DFT results

With DFT (LDA), we obtain for BaCaO6Ti2 (P4/mmm) (+3% (001) biaxial strain) a computed band gap of 1.63 eV.